1. GaP, point defect V$_\text{P}$, net spin 1 μB at charge 0 and 0 μB at charge -1: HSE06 + one-dimensional multiphonon theory (remark: one charge is never the lowest (negative U); from an extrapolated curve; other routes probably dominate; such values missed their lab check badly, and real capture can be far faster) hole trapping cross-section at 300 K, direct multiphonon mechanism, trap charge -1 before capture 4.3e-17 cm², hole trapping cross-section at 150 K, direct multiphonon mechanism, trap charge -1 before capture 2.1e-18 cm², hole trapping cross-section at 450 K, direct multiphonon mechanism, trap charge -1 before capture 2.7e-16 cm², nonradiative hole capture coefficient at 300 K, direct multiphonon emission, for a centre initially in charge state -1 6.1e-10 cm³/s, E$_{a}$ of the hole-capture cross-section σ$_{p}$(T) around 300 K (initial charge state q = -1) 0.12 eV
2. β-Ga$_{2}$O$_{3}$, point defect Bi$_\text{Ga}$, on the Ga site with 6 O neighbours at a mean 2.00 Å, net spin 0 μB at charge +2 and 1 μB at charge +1: HSE06 + one-dimensional multiphonon theory (remark: from an extrapolated curve; such values missed their lab check badly, and real capture can be far faster) direct MPE electron capture cross section at 300 K (initial charge +2) 2.4e-14 cm², direct MPE electron capture cross section at 150 K (initial charge +2) 2.2e-14 cm², direct MPE electron capture cross section at 450 K (initial charge +2) 3.6e-14 cm², electron capture coefficient C$_{n}$ at 300 K by direct multiphonon capture, initial charge state +2 5.4e-07 cm³/s, E$_{σ}$ for electron capture near 300 K, initial charge state q = +2 0.02 eV